DFT results

Zr2SeTe3 [P-3m1], two-dimensional (2D) nanosheet, 1 layer / HISS (remark: doubtful) / electron affinity 4.97 eV